Within r2SCAN+rVV10, a short-circuited RuO₂(100)/Hf₀.₅Zr₀.₅O₂(001)/RuO₂(100) capacitor with a polar Pca2_1 film and O-terminated electrodes (8 cation planes thick, ordered alloy, rutile RuO2 strained to fit the film, abrupt single-domain model, polarization counted from cubic fluorite, with 1 O added for each outermost cation at its top interface, polarized toward the top interface, at the interface that the polarization points toward) (remark: not checked against measurements; the film reconstructed here) is found to have a number of contacts per unit area between film O and electrode Ru atoms of 7.6 per nm², a closest O(film)···Ru(electrode) contact of 1.75 Å, an avg. contact length, film O to electrode Ru of 1.82 Å, a number of contacts per unit area between film Hf and electrode O atoms of 2.5 per nm², a closest Hf(film)···O(electrode) contact of 2.16 Å and an avg. contact length, film Hf to electrode O of 2.18 Å.